amorphous InGaZnO4 of low density (5.53 g/cm³), Zn atom (bonded to 4 O; 3.56 Å from the defect) at interstitial H (charge +1; as a hydroxyl; nearest metals In at 2.6 Å, Zn at 2.7 Å, In at 2.8 Å, Ga at 3.0 Å and In at 3.1 Å) by DFT-r2SCAN (remark: such values missed their lab check; a learned potential made the glass) -> ⁶⁷Zn C_Q -27.2 MHz, electric field gradient asymmetry parameter 0.61